Within LAK on r²SCAN geometries, an H atom (neighbours In at 1.85 Å (which has 5 O), In at 1.94 Å (6 O); nearest O at 2.44 and 2.57 Å) at interstitial H (charge -1; as H on metal; nearest metals In at 1.9 Å, In at 1.9 Å, Ga at 2.6 Å, In at 3.2 Å and Ga at 3.3 Å) in amorphous indium gallium oxide with an atomic In:Ga ratio of 2:1 (remark: such values missed their lab check, which had only other elements; a learned potential made the glass; usually not the lowest form at this charge; includes a lasting rearrangement of the glass) is found to have a quadrupole coupling C_Q of ²H of 0.076 MHz and a field-gradient asymmetry η of 0.07.

An H atom (neighbours In at 1.73 Å (which has 3 O); nearest O at 2.56 and 3.03 Å) at an O vacancy holding one H (charge +1; as H on metal; the missing O was bonded to 4 In; nearest metals In at 2.0 Å, In at 2.5 Å, In at 2.6 Å, In at 3.4 Å and In at 4.2 Å) in amorphous In-Ga-Zn oxide (In:Ga:Zn = 10:1:1) was studied in r2SCAN meta-GGA (remark: such values missed their lab check, which had only other elements; a learned potential made the glass), where its quadrupole coupling C_Q of ²H equals 0.061 MHz and its field-gradient asymmetry η equals 0.03.